crystal	space group	system	method	remark	lowest optical phonon at the zone centre (negative if imaginary) [cm⁻¹]
InBN2	P-6m2, hexagonal	-	vdW-DF-C09	doubtful: it relaxed to a cell whose proportions differ from the given one's by over 8%	-644.9
NaMoS3	Pm-3m	at 1.5 GPa	MACE-MPA-0 (machine-learned potential)	-	-156.6
ordered Mo0.5W0.5S2	P-6m2, hexagonal	-2% isotropic strain within the (0001) plane	PET-MAD-S 1.6+D3(BJ) (machine-learned potential)	-	24.74
ZrSSe	-	sheet, +3% biaxial strain in its plane	PET-OMat-S (machine-learned potential)	-	84.37
ZnSiO3	C2/m, monoclinic	+2% uniaxial strain parallel to [010]	rigid-ion Morse (force field)	doubtful: it relaxed to a cell whose proportions differ from the given one's by over 8%	106.5
CuPt-ordered In0.5Ga0.5P	R3m, rhombohedral	-	revPBE+D3(BJ)	-	58.41
Zr2CN	P4/mmm, tetragonal	-3% uniaxial strain parallel to [001]	MACE-MPA-0 (machine-learned potential)	-	183.0
Hg2ZnS2Se	I-4m2, tetragonal	-	PET-OMAD-S (machine-learned potential)	-	18.01
Li4VO4	I-4, tetragonal	-	PET-OMat-S (machine-learned potential)	-	188.2
Cd2STe	P-4m2	+0.5% biaxial strain in the (110) plane	DFT (LDA)	-	35.41
BAs	P6_3/mmc, hexagonal	+3% uniaxial strain parallel to [11-20]	rev-vdW-DF2	-	30.38
BP	P-6m2, hexagonal	-2% isotropic strain within the (0001) plane	GFN1-xTB (tight binding)	-	-301.0